scalar-relativistic MP2 predicts that a neutral Ca atom interacting with a neutral Ir atom in vacuum (ΔE = E$_{pair}$ − ΣE_atom, lowest electronic state identified) (remark: not checked against measurements; lacks spin-orbit coupling, which matters here; far from CCSD(T), as second order isn't enough) has an interatomic potential at 1.5 Å of 8.717 eV and an interatomic potential at 1.6 Å of 3.677 eV. r2SCAN molecular dynamics predicts that the recoil ejection of SiF from the surface of Si0.5Ge0.5(100)-(2×1), with one H on each dimer atom, then modified (H replaced by F: 3.3 per nm²) (whole SiF group kicked along the outward surface normal, 3 Si–Ge bonds to the surface, group's Si atom 1.52 Å below the topmost atom, 1.22 nm² cell, 0 K) (remark: not checked against measurements; the threshold for a recoil of one of its atoms alone could be quite different) has a threshold energy for recoil ejection of 7.31 eV and a threshold recoil energy divided by the unrelaxed removal energy of 1.25. r2SCAN+rVV10 in VASP gives AlCl3 adsorbed on the clean β-Si3N4(0001) surface (coverage 0.67 per nm², intact) (remark: not checked against measurements; the surface is metastable, as it has a lower form; at best metastable, as a reacted form is lower in r2SCAN+rVV10) an adsorption energy relative to ½ Al$_{2}$Cl$_{6}$ of -3.53 eV. r2SCAN+rVV10 predicts that ZrO$_{2}$ in the polar orthorhombic Pca2_1 phase ((001) film at +2% in-plane biaxial strain, single-domain switching, polar and nonpolar (spacer) layers trading places) (remark: this method missed its lab check; real films switch at far lower fields) has an intrinsic coercive field from the maximum slope of the switching path, forward of 9.6 MV/cm and an intrinsic coercive field from max. dE/dP along the path, backward switching of 9.5 MV/cm. ωB97M-V/SMD//B3LYP-D4 with 12 explicit outer waters gives aqueous C2H4O7P2⁴⁻ (singlet, protonated at alcohol O; ligand, in any protonation state: 1-hydroxyethane-1,1-diphosphonate) an average net IAO charge on all outer waters combined of -1.19 e. ωB97X-D3(BJ) predicts that gaseous ReO3Cl⁻ (doublet, anion of: chlorotrioxorhenium) has a distance from the Re centre to the nearest ligand O atom of 1.717 Å, a maximum Re–O distance (central atom to ligand) of 1.760 Å, a rhenium–chlorine distance of 2.340 Å, a smallest ∠(Cl–Re–O) of 91 degrees, a maximum Cl-Re-O angle of 113 degrees and an O-Re-O bond angle (min.) of 110 degrees. r2SCAN+rVV10//rev-vdW-DF2 predicts that the reaction Ru(acac)2* → Ru(CH3C(O)CC(CH3)O)(acac)* + H* on Al-terminated RuAl(100) (acac: acetylacetonate) (remark: this method puts whole depositions too far uphill) has a reaction energy relative to isolated adsorbed species, without coadsorbate interactions of 0.13 eV. transition-state theory on rev-vdW-DF2//r2SCAN+rVV10 predicts that the reaction [C6H6N]* + Hf(NO3)4 → NO3* + [C6H6N]Hf(NO3)3 at a full inhibitor layer of aniline (bound by aniline → C6H6N* + ½ H2; 5.4 per nm²), less one molecule per cell, on bare copper(111) (cell footprint 1.48 nm², gas pressure set to 10 Pa) (remark: not checked against measurements; a higher saddle may lie on the way; a surface atom is drawn up, over an unknown barrier; an unconfirmed saddle; with estimated vibrations) has a log10 of the forward rate constant from the adsorbed state (s⁻¹) at 250 °C of -13.7. RPBE predicts that aluminum (Al) (space group Fm$\bar{3}$m) (compressive loading in the [100] direction, uniaxial stress state) has a compressive load per unit instantaneous area at 11.3% axial shortening of 7.86 GPa, a compressive load per unit instantaneous area at 12% axial shortening of 7.82 GPa, a compressive load per unit instantaneous area at 12.5% axial shortening of 7.57 GPa, a compressive load per unit instantaneous area at 13% axial shortening of 7.18 GPa and a compressive load per unit instantaneous area at 14% axial shortening of 6.05 GPa. HSE06 (relaxed in HSE06) gives the N_O defect in a-In-Zn-O (In/Zn = 1/3) (fourfold oxygen site, bonds of 2.08, 2.11 and 2.35 Å to In and 2.15 Å to Zn before defect formation) (remark: a learned potential made the glass; not checked against measurements, and a related check on crystals missed; one site in one model) a reaction energy ΔE for V_O (charge 0) + ½N$_{2}$ → filled site (charge -1) with E$_{F}$ at the conduction band minimum (negative if favourable) of 1.43 eV and a reaction energy ΔE for V_O (charge +2) + ½N$_{2}$ → filled site (charge -1) with E$_{F}$ at the conduction band minimum (negative if favourable) of 1.92 eV. DD-PBE0 on HSE06 geometries predicts that H at an interstitial site next to a N vacancy in wurtzite aluminum nitride (charge -1, spin 1/2, about C1 symmetry, nucleus: N with 4 Al at 1.87 to 1.90 Å, 1.9 Å from the atom with the most spin) has an isotropic part of the nitrogen-14 hyperfine tensor of 25.7 MHz, an axial part b of the ¹⁴N hyperfine interaction (A∥ = a$_{iso}$ + 2b) of 2.54 MHz, a C$_{Q}$(¹⁴N) of -0.14 MHz and a net spin within the atom's Voronoi cell of 0.058 electrons. GGA-PBEsol predicts that layered hexagonal (held flat) GaN with La on 16.7% of the cation sites (clamped to the wurtzite phase's (0001) plane at -2% biaxial strain, one quasi-random Ga40La8N48 cell) (remark: not checked against measurements) has a total energy difference with respect to the wurtzite-phase film of 448.3 meV per formula unit. r2SCAN+rVV10 predicts that the reaction As (adatom) + Ge (top layer) → As (top layer) + Ge (adatom) (an adatom's exchange into the top layer) on clean Si(001)-2×1, with its top layer of Ge (2.36 nm² cell) (remark: not checked against measurements) has an activation energy barrier (E$_{a}$) of 0.80 eV and a reverse activation barrier E$_{a}$(rev) of 1.02 eV. scalar-relativistic PBE0 gives a neutral Kr atom interacting with a neutral La atom in vacuum (ΔE = E$_{pair}$ − ΣE_atom, lowest electronic state identified) (remark: not checked against measurements) an interatomic potential at 0.35 Å of 7924.8 eV, an interatomic potential at 0.4 Å of 5416.3 eV, an interatomic potential at 0.45 Å of 3847.9 eV, an interatomic potential at 0.5 Å of 2836.8 eV, an interatomic potential at 0.6 Å of 1645.6 eV and an interatomic potential at 0.7 Å of 974.8 eV. ωB97M(2)//PBE0-D3(BJ) predicts that the gas-phase reaction SiCl3OCH(CH2N(CH3)2)(CH3) → CH3CHCHN(CH3)CH3 + SiCl3OH (remark: the same calculation in ωB97M-V missed its lab check on main-group barriers) has a ΔH‡_298 (single step) of 232.6 kJ mol⁻¹. LC-ωPBE + transition-state theory with a kT/h prefactor gives a Si DB with three Si nearest neighbours near the interface of Si(001)/SiO$_{2}$/HfO$_{2}$ (0.6 Å into the Si from interface 4, the lower (001) face of Si against SiO2, total charge 0, reaction: Si• + HF → Si-F + H) (remark: one path at one site in one model; the released atom ends up bonded, not free; the reactants have a lower arrangement; not checked against measurements) a log10 k$_{f}$ (k$_{f}$ in s⁻¹, ZPE-corrected) at 125 °C of -5.6 and a log10 k$_{f}$ (k$_{f}$ in s⁻¹, ZPE-corrected) at 400 °C of 2.2. r2SCAN+rVV10 predicts that H2O adsorbed on bare α-MoO3(010) (coverage 0.77 per nm², intact) has a shortest hydrogen-to-acceptor distance, O-H···O, with the H from the adsorbate of 2.22 Å and a largest O-H bond length change upon adsorption of 0.002 Å. rev-vdW-DF2//r2SCAN+rVV10 gives the reaction SiH3CH3(g) → SiH2CH3* + H* (dissociative adsorption) at the two atoms of one dimer (bare Si and bare Si) on clean Si(001)-(2×1) with a subsurface Sn atom under the reaction site (surface supercell of 2.36 nm²) (remark: not checked against measurements) an adsorption energy prior to reaction, negative for binding of -0.55 eV and a reaction energy from separated reactants to product of -2.09 eV. r2SCAN+rVV10 gives free-standing rs-GaN(110) (bulk space group Fm-3m, thickness of 3 cation layers) (before adsorption) (remark: not checked against measurements) a ⟨M–N⟩ bond length of 4-coordinated surface N atoms of 2.08 Å and an average q$_{Bader}$ of surface N bound to 4 cations of -1.37 e. RPBE//r2SCAN+rVV10 gives the reaction GaCl3* → GaCl3(g) at the added Ga atom (originally bonded to 6 F) on GaF$_{3}$(01$\bar{1}$2) + 1 GaF$_{3}$ unit (cell area 2.01 nm²) (remark: not checked against measurements) an energy change on desorption of the etch product of 0.26 eV. ωB97X-D3(BJ) gives gaseous RhCp(PF3)⁺ (doublet, cation of: (cyclopentadienyl)(trifluorophosphine)rhodium) a distance from the Rh centre to the nearest ligand C atom of 2.142 Å, a maximum Rh–C distance (central atom to ligand) of 2.255 Å, a rhodium–phosphorus distance of 2.234 Å and a cyclopentadienyl–rhodium–phosphorus angle of 127 degrees. ωB97M-V//ωB97X-D3(BJ) gives gaseous ZrF4(NHMe2) (name: (dimethylamine)tetrafluorozirconium) a N 2p contribution to the orbital from which the electron is removed in vertical ionisation of 57 %, a H 1s contribution to the orbital from which the electron is removed in vertical ionisation of 18 %, a C 2p contribution to the orbital from which the electron is removed in vertical ionisation of 10 %, a F 2p contribution to the orbital from which the electron is removed in vertical ionisation of 7 % and a root-mean-square radius of the orbital emptied on vertical ionisation of 1.7 Å. RPBE on r2SCAN geometries gives the recoil ejection of Cl from the surface of α-cristobalite SiO2(101) with 4.9 single silanols per nm², then modified (added HCl: 1.2 per nm²) (kick along the outward normal to the Cl atom, which has no covalent bonds to the surface and is outermost, 1.63 nm² cell at 0 K) (remark: not checked against measurements; it's an ion on the surface but leaves neutral, so this includes moving an electron) an E$_{removal}$ (neutral Cl to infinite separation, unrelaxed) of 5.33 eV. r2SCAN+rVV10 with HSE06 band edges + a hydrogenic model with r2SCAN's band mass gives P replacing Se in alpha-germanium selenide (dopant-favourable growth limit, (Δμ_P, Δμ_Se) = (-0.06, -0.45) eV with respect to the elements) (remark: not checked against measurements) a defect formation energy at the valence band maximum (q = 0) of 1.09 eV. HSE06 + transition-state theory with r2SCAN prefactors gives oxygen vacancy in amorphous In–Ga–O (In:Ga = 3:1) (180-atom model no. 1) (remark: a learned potential made the glass; not checked against measurements) an activation energy of diffusion for the defect in the +2 charge state, 100–400 °C of 1.34 eV and a log10 D$_{0}$ (cm²/s), q = +2, 100–400 °C of -1.8. B3LYP-D4/C-PCM predicts that the first transition state in the aqueous cleavage of the Si-Ge bond of SiH2(OH)-GeH3 (a cluster model of SiGe) by OH⁻ (3 further explicit waters, etchant at 1 mol/L, associative path; at this point: Si-O forms) has a Si–Ge(leaving group) distance of 2.387 Å, an imaginary frequency magnitude of 54 cm^-1, an interatomic distance r(Si-O) for the developing bond of 2.692 Å and a forming bond–leaving group bond angle of 75 degrees. harmonic transition-state theory on optB88-vdW//rev-vdW-DF2 gives (CH$_{3}$)$_{3}$CN* dissociation to CH$_{3}$C(CH$_{2}$)(CH$_{3}$)N* + H* over ε-TaN(10$\bar{1}$1) with N termination (remark: the same calculation in rev-vdW-DF2 missed its lab check on barriers) a 200 °C forward rate constant, log10(k/s⁻¹) of 0.6, a 300 °C forward rate constant, log10(k/s⁻¹) of 2.6, a 400 °C forward rate constant, log10(k/s⁻¹) of 4.0 and a log10(k$_{rev}$/s⁻¹) at 300 °C, per site at unit coverages of -1.6. r2SCAN+rVV10//rev-vdW-DF2 gives the reaction cyclo[CH(CH2CH3)CH2CH2CH2CH2]* → cyclo[C(CH2CH3)CH2CH2CH2CH2]* + H* on Ir(111) (remark: the same calculation in rev-vdW-DF2 missed its lab check; further bonds break past the saddle) an activation barrier relative to the adsorbed reactant of 0.76 eV and an apparent activation energy relative to the gas-phase reactant of -0.35 eV. a collision-limit estimate on CCSD(T)//PBE0-D3(BJ) predicts that the gas-phase reaction B(nPr)3 → B(nPr)2 + nPr (remark: not checked against measurements) has a log10 of the upper-bound first-order rate constant (s⁻¹) in the high-pressure limit at 200 °C of -25.0, a log10 of the upper-bound first-order rate constant (s⁻¹) in the high-pressure limit at 300 °C of -17.1 and a log10 of the upper-bound first-order rate constant (s⁻¹) in the high-pressure limit at 400 °C of -11.4. HSE06 (partly with r2SCAN force constants) + T-matrix and Boltzmann transport predicts that Se replacing O in monoclinic gallium oxide (3-fold O site (2 Ga_oct neighbors), q = 0, n$_{def}$ = 1e20 cm⁻³, isotropic average) (remark: the same calculation in r2SCAN missed its lab check) has a κ$_{L}$ at 200 K of 22.3 W m-1 K-1, a κ$_{L}$ at 400 K of 10.6 W m-1 K-1 and a κ$_{L}$ at 600 K of 7.10 W m-1 K-1. rev-vdW-DF2 predicts that Zn(C2H5)(dmap) adsorbed on Ni(111) (dmap: 1-dimethylamino-2-propoxide) (remark: this method missed its lab check on binding energies) has an adsorption free energy in the harmonic approximation at 200 °C and 10 Pa of -0.82 eV, an adsorption free energy in the harmonic approximation at 300 °C and 10 Pa of -0.52 eV and an adsorption free energy in the harmonic approximation at 400 °C and 10 Pa of -0.22 eV. LAK on r2SCAN geometries gives InAs (F-43m) with Bi on 6.25% of the As sites (1.1×10²¹ cm⁻³) (periodic array of neutral dopants, at the undoped r2SCAN+rVV10 lattice, no spin-orbit coupling) (remark: not checked against measurements) an electron–dopant coupling strength (RMS matrix element × cell volume, Δk = 1.03 Å⁻¹, 1.19 eV from the CB edge) of 21 eV Å³.